Calculated properties

We ran r²SCAN+rVV10 on a self-trapped hole (STH) in RbTi2Br9 (P2/c) and found that its energy gain upon self-trapping is 0.25 eV, its energy level above the valence band maximum is 1.32 eV and its energy cost of the lattice distortion is 1.07 eV.
When a self-trapped hole in CdIn4As4Se (R3m) is calculated with r²SCAN+rVV10 (remark: no self-trapped carrier was found), the energy gain upon self-trapping is 0.00 eV.
We ran r²SCAN+rVV10 on a self-trapped hole (STH) in In4As3P (Pmm2) (remark: no self-trapped carrier was found) and found that its energy gain upon self-trapping is 0.00 eV.
When a self-trapped hole in Li6NBr3 (Ibca) is calculated with r2SCAN, the energy gain upon self-trapping is 0.74 eV, the energy level above the valence band maximum is 1.56 eV, the energy cost of the lattice distortion is 0.82 eV and the barrier height for site-to-site hopping is 0.24 eV.
We ran r²SCAN+rVV10 on a self-trapped hole (STH) in C21H14BrClN2 (P-1) and found that its energy gain upon self-trapping is 0.10 eV, its energy level above the valence band maximum is 0.26 eV and its energy cost of the lattice distortion is 0.16 eV.
When a self-localized electron in Ru3Al2Si3 (P-1) is calculated with r2SCAN (remark: no self-trapped carrier was found), the energy gain upon self-trapping is 0.00 eV.
We ran r2SCAN on a self-trapped hole (STH) in Ta2Ni3S8 (Pbam) (remark: no self-trapped carrier was found) and found that its energy gain upon self-trapping is 0.00 eV.
We ran r²SCAN+rVV10 on a self-localized electron in HgCdTe2 (P-4m2) (remark: no self-trapped carrier was found) and found that its energy gain upon self-trapping is 0.00 eV.
We ran r2SCAN on a self-localized electron in 10H-SiC (P3m1) (remark: no self-trapped carrier was found) and found that its energy gain upon self-trapping is 0.00 eV.
When a self-trapped electron in BiSbTe3 (P2/m) is calculated with r²SCAN+rVV10 (remark: no self-trapped carrier was found), the energy gain upon self-trapping is 0.00 eV.
We ran r2SCAN on a self-localized electron in YPS4 (I4_1/acd) and found that its energy gain upon self-trapping is 0.21 eV, its level position below the CBM is 1.25 eV and its energy cost of the lattice distortion is 1.04 eV.
When a self-trapped hole (STH) in Rb2Li14Pb3O14 (Immm) is calculated with r2SCAN, the energy gain upon self-trapping is 0.61 eV, the energy level above the valence band maximum is 1.68 eV, the energy cost of the lattice distortion is 1.07 eV and the barrier height for site-to-site hopping is 0.15 eV.
When a self-trapped hole (STH) in moganite (SiO2) is calculated with r2SCAN, the energy gain upon self-trapping is 0.71 eV, the energy level above the valence band maximum is 1.99 eV, the energy cost of the lattice distortion is 1.28 eV and the barrier height for site-to-site hopping is 0.32 eV.
We ran r²SCAN+rVV10 on a self-localized electron in CsTeSe3 (P2_1/c) and found that its energy gain upon self-trapping is 0.08 eV, its level position below the CBM is 0.81 eV and its energy cost of the lattice distortion is 0.73 eV.
We ran r²SCAN+rVV10 on a self-trapped hole in BiInS3 (P21/m) (remark: no self-trapped carrier was found) and found that its energy gain upon self-trapping is 0.00 eV.
We ran r2SCAN on a self-trapped hole in Ag2BeGeS4 (I-4) (remark: no self-trapped carrier was found) and found that its energy gain upon self-trapping is 0.00 eV.
When a self-trapped hole in KGeH3 (P21/m) is calculated with r2SCAN, the energy gain upon self-trapping is 0.57 eV, the energy level above the valence band maximum is 1.80 eV, the energy cost of the lattice distortion is 1.23 eV and the barrier height for site-to-site hopping is 0.19 eV.
When a self-localized electron in Sr3W2O9 (C2/c) is calculated with r2SCAN, the energy gain upon self-trapping is 0.38 eV, the level position below the CBM is 1.08 eV and the energy cost of the lattice distortion is 0.70 eV.
When a self-localized electron in BiBO3 (P2_1/c) is calculated with r2SCAN, the energy gain upon self-trapping is 0.75 eV, the level position below the CBM is 2.32 eV, the energy cost of the lattice distortion is 1.57 eV and the barrier height for site-to-site hopping is 0.30 eV.
When a self-trapped hole (STH) in La2SnS5 (Pbam) is calculated with r2SCAN (remark: no self-trapped carrier was found), the energy gain upon self-trapping is 0.00 eV.
When a self-localized electron in KCdSb (P4/nmm) is calculated with r²SCAN+rVV10 (remark: no self-trapped carrier was found), the energy gain upon self-trapping is 0.00 eV.
We ran r2SCAN on a self-localized electron in MgSiAsP (I2_12_12_1) (remark: no self-trapped carrier was found) and found that its energy gain upon self-trapping is 0.00 eV.
We ran r²SCAN+rVV10 on a self-localized electron in Mg2Cd2TeSe3 (C2) (remark: no self-trapped carrier was found) and found that its energy gain upon self-trapping is 0.00 eV.
We ran r2SCAN on a self-trapped hole (STH) in LaCuSe2 (P2_1/c) (remark: no self-trapped carrier was found) and found that its energy gain upon self-trapping is 0.00 eV.